Simulation summary

rev-vdW-DF2 run on MoTe2, nanosheet, two layers, turned 180°, Te over Te finished: ionization potential (IP) = 5.1 eV
vdW-DF-cx run on GaSe, sheet, two layers, turned 180°, Se over Ga finished: ionization potential (IP) = 5.5 eV
r2SCAN+D3(BJ)-ATM run on GaInSTe, nanosheet, two layers, turned 180°, S over a hollow (remark: doubtful) finished: ionization potential (IP) = 4.9 eV
PBE+D3(BJ) run on ordered In0.5Ga0.5S, nanosheet, two layers, parallel, S over In (remark: doubtful) finished: ionization potential (IP) = 6.3 eV